{"formula": "tetragonal Ga5MoSc2", "sg": "I4mm", "case": "Y on the Sc site (Y_Sc), 1 in every 8 substituted", "xc": "DFT (r2SCAN)", "energy of substitution [eV]": 0.26}
{"formula": "tetragonal Ni9NbSi2", "sg": "P4/mmm", "case": "Ge on the Si site (Ge_Si), 1 in every 8 substituted", "xc": "N12", "energy of substitution [eV]": 0.55}
{"formula": "cubic W", "sg": "Im-3m", "case": "substitutional Sn atom (Sn_W), 1 in every 54 substituted", "xc": "r2SCAN+SOC", "remark": "doubtful", "energy of substitution [eV]": 1.55}
{"formula": "Y2Pd5Cu5", "sg": "Pmmm", "case": "Pt substituting for Pd (next to 4 Cu, 5 Pd and 3 Y), 1 in 10", "xc": "PET-OMat-S (machine-learned potential)", "energy of substitution [eV]": -0.29}
{"formula": "monoclinic AlGa2AsSb2", "sg": "Pm", "case": "Zn on the Ga site (Zn_Ga) (site 1 of 4), 1 in every 8 substituted", "xc": "hybrid DFT (HSE06)", "energy of substitution [eV]": 0.76}
{"formula": "Ti3Al", "sg": "I4/mmm", "case": "Pb substituting for Al, 1 in 9", "xc": "hybrid DFT (HSE06)", "energy of substitution [eV]": 0.60}
{"formula": "monoclinic CdS", "sg": "Cm", "case": "Se on the S site (Se_S) (site 4 of 6), 1 in every 24 substituted", "xc": "DFT (r2SCAN)", "energy of substitution [eV]": 0.17}
{"formula": "D022 TaAl3", "sg": "I4/mmm", "case": "Hg substituting for Al (site 1 of 2), 1 in 27", "xc": "optB88-vdW", "remark": "doubtful: it includes the strain energy of another functional's geometry", "energy of substitution [eV]": 1.50}
{"formula": "hexagonal Ga4Mg7", "sg": "P-6m2", "case": "Pb on the Ga site (Pb_Ga) (11-fold site), 1 in every 12 substituted", "xc": "hybrid DFT (HSE06)", "energy of substitution [eV]": 0.33}
{"formula": "monoclinic ordered Ga0.5Al0.5P", "sg": "C2", "case": "Pb on the Al site (Pb_Al) (site 2 of 3), 1 in every 9 substituted", "xc": "WC", "remark": "doubtful: it includes the strain energy of another functional's geometry", "energy of substitution [eV]": 2.55}
{"formula": "cubic CoMn2Ge", "sg": "F-43m", "case": "Rh on the Co site (Rh_Co), 1 in every 8 substituted", "xc": "DFT (r2SCAN)", "remark": "doubtful: the cells may be in different spin or electronic states, so their differences needn't come from the stated change", "energy of substitution [eV]": -1.71}
{"formula": "monoclinic Au5InSb2", "sg": "P21/m", "case": "Cd on the In site (Cd_In), 1 in every 4 substituted", "xc": "DFT (r2SCAN)", "energy of substitution [eV]": 0.17}
{"formula": "GaAl3N3P", "sg": "Cm", "case": "Sn substituting for Ga, 1 in 4", "xc": "hybrid DFT (HSE06)", "remark": "doubtful: it includes the strain energy of another functional's geometry", "energy of substitution [eV]": 1.53}
{"formula": "rhombohedral Zn4Cd3Se7", "sg": "R3", "case": "Hg on the Cd site (Hg_Cd), 1 in every 6 substituted", "xc": "r2SCAN+D4", "remark": "doubtful: it includes the strain energy of another functional's geometry", "energy of substitution [eV]": 1.02}
{"formula": "Ti3Cr3CN5", "sg": "P3m1", "case": "P substituting for N (site 1 of 5), 1 in 20", "xc": "hybrid DFT (HSE06)", "remark": "not the ground state; doubtful: the cell isn't fully relaxed", "energy of substitution [eV]": 4.44}
{"formula": "monoclinic FeHf5Sb2", "sg": "C2/c", "case": "Zn on the Fe site (Zn_Fe), 1 in every 4 substituted", "xc": "DFT (LDA)", "remark": "doubtful: it includes the strain energy of another functional's geometry", "energy of substitution [eV]": 0.28}
{"formula": "rhombohedral TaS2H", "sg": "R3m", "case": "Se on the S site (Se_S) (site 1 of 2), 1 in every 14 substituted", "xc": "HSE06+D3(BJ)", "remark": "doubtful: it includes the strain energy of another functional's geometry", "energy of substitution [eV]": 0.39}
{"formula": "monoclinic PbCsAs", "sg": "Cm", "case": "Ba on the Cs site (Ba_Cs), 1 in every 12 substituted", "xc": "r2SCAN+rVV10", "remark": "doubtful: it includes the strain energy of another functional's geometry", "energy of substitution [eV]": -0.32}
{"formula": "wadsleyite (Mg2SiO4)", "sg": "Imma", "case": "Cd substituting for Si, 1 in 8", "xc": "DFT (r2SCAN)", "energy of substitution [eV]": 9.59}
{"formula": "CuTiGe", "sg": "I4/mmm", "case": "Ga substituting for Ge, 1 in 18", "xc": "DFT-PBEsol", "energy of substitution [eV]": 0.57}
{"formula": "hexagonal SnGa5Ba5", "sg": "P-6m2", "case": "Si on the Ga site (Si_Ga) (3-fold site), 1 in every 20 substituted", "xc": "DFT (r2SCAN)", "energy of substitution [eV]": 0.30}
{"formula": "enargite-type Cu3PSe4", "case": "Te on the Cu site (Te_Cu) (site 2 of 2), 1 in every 12 substituted", "xc": "DFT (LDA)", "remark": "doubtful: it includes the strain energy of another functional's geometry", "energy of substitution [eV]": 1.70}
{"formula": "trigonal AlMnTlF6", "sg": "P312", "case": "S on the F site (S_F), 1 in every 18 substituted", "xc": "hybrid DFT (HSE06)", "energy of substitution [eV]": 4.78}
{"formula": "trigonal ordered Ga0.5Al0.5As0.75Sb0.25", "sg": "P3m1", "case": "Si on the Al site (Si_Al) (site 2 of 2), 1 in every 8 substituted", "xc": "PET-OMAD-S (machine-learned potential)", "energy of substitution [eV]": 1.17}
{"formula": "tetragonal Zn4Cu3Ru", "sg": "P4/mmm", "case": "Ag on the Zn site (Ag_Zn), 1 in every 16 substituted", "xc": "r2SCAN+SOC", "remark": "doubtful: it includes the strain energy of another functional's geometry", "energy of substitution [eV]": 0.73}
{"formula": "rock-salt CaO", "sg": "Fm-3m", "case": "Ge on the O site (Ge_O), 1 in every 27 substituted", "xc": "DFT-PBEsol", "energy of substitution [eV]": 10.27}
{"formula": "Sc2TiSnN", "sg": "P4/mmm", "case": "La substituting for Sc, 1 in 12", "xc": "DFT-PBEsol", "energy of substitution [eV]": 1.48}
{"formula": "Zr5MnSb3", "sg": "P63/mcm", "case": "W substituting for Zr (8-fold site), 1 in 20", "xc": "hybrid DFT (HSE06)", "remark": "doubtful", "energy of substitution [eV]": 2.69}
{"formula": "hexagonal W3Se2Te4", "sg": "P-6m2", "case": "I on the Se site (I_Se), 1 in every 8 substituted", "xc": "DFT (r2SCAN)", "remark": "doubtful: it includes the strain energy of another functional's geometry", "energy of substitution [eV]": 1.79}
{"formula": "6R-TaS2", "sg": "R3m", "case": "Cd on the Ta site (Cd_Ta) (site 2 of 2), 1 in every 8 substituted", "xc": "rVV10", "energy of substitution [eV]": 3.71}
{"formula": "cubic AlV4Se8", "sg": "F-43m", "case": "Sn on the vanadium site (Sn_V), 1 in every 8 substituted", "xc": "vdW-DF-cx", "remark": "doubtful: it includes the strain energy of another functional's geometry", "energy of substitution [eV]": 2.24}
{"formula": "cubic Al3Ti", "case": "Sn on the Ti site (Sn_Ti), 1 in every 8 substituted", "xc": "TM", "energy of substitution [eV]": 2.94}